Within r²SCAN, SrRuIr2Ga4 (space group R-3m) is found to have an unscreened intraband plasma energy of 3.65 eV, a minimum unscreened plasma energy over polarizations of 1.27 eV, an energy of the lowest plasmon mode of 16.36 eV, a solar absorptance of an opaque sample of 48 %, a daylight transmission at 10 nm thickness of 27 % and a spectral extent of optical hyperbolicity of 0.24 eV.
Within r²SCAN+U, CrTbO4 (space group I41/a, no. 88) is found to have an electron effective mass m* of 2.10 mₑ.
Within r²SCAN, BaAgCuF6 (space group P312) is found to have a formation enthalpy of -2.4 eV atom⁻¹.
Within r²SCAN+U shifted to the HSE06 gap, WP2O7 (space group Pa-3) is found to have a direct-transition absorption coefficient α(589 nm) of 0.70 per μm and a theoretical maximum power conversion efficiency of a 0.5 μm thick solar cell from direct absorption of 11.8 %.
Within r²SCAN, AuYSrSi3 (space group Fmmm, no. 69) is found to have an electric field gradient (EFG) Vzz at strontium nuclei of 1.45 ×10²¹ V/m², an asymmetry parameter η of the Sr EFG tensor of 0.02, an abs(CQ) for Sr of 10.7 MHz, a highest Sr NQR frequency of 1.78 MHz, an electric field gradient (EFG) Vzz at yttrium nuclei of -2.21 ×10²¹ V/m² and an asymmetry parameter η of the Y EFG tensor of 0.41.
Within r²SCAN, La2Ir3PtGa4 (space group P-4m2) (remark: metallic, and in good metals electrons carry most of the heat) is found to have a ratio of bulk modulus to shear modulus of 3.62, a compressional wave velocity of 4.09 km/s, a sound velocity vT (shear mode) of 1.84 km/s, an average sound speed v_avg of 2.07 km/s, a Debye characteristic temperature of 232 K and a minimum phonon thermal conductivity of 0.61 W m⁻¹ K⁻¹.
Within r²SCAN+rVV10, C24H36F3NO2 (space group P1) is found to have an electric field gradient (EFG) Vzz at nitrogen nuclei of -11.8 ×10²¹ V/m², an asymmetry parameter η of the N EFG tensor of 0.05, an abs(CQ) for N of 5.85 MHz and a highest N NQR frequency of 4.46 MHz.
Within r²SCAN, Mg6PtCu5 (space group Cmmm) is found to have an elastic stiffness C11 of 161 GPa, an elastic stiffness C12 of 19.3 GPa, an elastic stiffness C13 of 72.9 GPa, an elastic stiffness C22 of 159 GPa, an elastic stiffness C23 of 72.9 GPa and an elastic stiffness C33 of 108 GPa.